{"compound": "olivine-type Ca2SnS4", "method": "r2SCAN+rVV10 and r2SCAN", "hole polaron mass [m_e]": 1.9}
{"compound": "Heusler Ru2MnSi", "space_group": "Fm-3m", "method": "r2SCAN + SOC", "orbital moments (spins along [1 1 −1], Ru) [μB]": -0.019, "orbital moments (spins along [1 1 −1], Mn) [μB]": 0.032}
{"compound": "perovskite LaYO3", "system": "Mg_Y defect, at the defect's most favorable μ limit", "method": "r2SCAN with HSE06 band edges", "formation energy with Fermi level in mid gap [eV]": -0.38}
{"compound": "intermetallic Mn2FePt", "space_group": "I-4m2, tetragonal", "method": "r2SCAN + SOC", "orbital moments (spins along a, Fe) [μB]": 0.051}
{"compound": "CdGaSbS", "space_group": "R3m, rhombohedral", "method": "r2SCAN+rVV10", "rms displacement along one axis at 298 K (Cd) [Å]": 0.129, "rms displacement along one axis at 298 K (Ga) [Å]": 0.115, "rms displacement along one axis at 298 K (Sb) [Å]": 0.109, "rms displacement along one axis at 298 K (S) [Å]": 0.112}
{"compound": "La3PN", "space_group": "P21/m, monoclinic", "method": "r2SCAN+rVV10", "energy above hull [meV/atom]": 102, "cohesive energy [eV/atom]": 5.48, "states at Fermi level [per eV per atom]": 0.41, "unenhanced Sommerfeld coefficient [mJ/(mol K²)]": 4.90, "density [g/cm³]": 5.12}
{"compound": "La2Nb2Ge2N", "space_group": "I4/mmm", "method": "r2SCAN", "resistivity times mean free path along worst axis [×10⁻¹⁶ Ω m²]": 41.1}
{"compound": "Ru2CrSb", "space_group": "Fm-3m", "method": "r2SCAN + SOC", "orbital moments (spins along [1 1 −1], Cr) [μB]": 0.022, "orbital moments (spins along [1 −1 0], Ru) [μB]": -0.001, "orbital moments (spins along [1 −1 0], Cr) [μB]": 0.024}